| crystal | space group | method | result |
|---|---|---|---|
| V$_2$O$_5$P | I4$_1$/amd | r2SCAN+U | 3d-projected local density of states at the Fermi level per eV per vanadium atom 0.19; 3p-projected local density of states at the Fermi level per eV per phosphorus atom 0.001; 2p-projected local density of states at the Fermi level per eV per oxygen atom 0.016 |
| AlGa$_4$In$_2$ | Cmmm | DFT-r2SCAN | 5s-projected local density of states at the Fermi level per eV per indium atom 0.11; 5p-projected local density of states at the Fermi level per eV per indium atom 0.31; 4s-projected local density of states at the Fermi level per eV per gallium atom 0.12; 4p-projected local density of states at the Fermi level per eV per gallium atom 0.26; 3p-projected local density of states at the Fermi level per eV per aluminum atom 0.23 |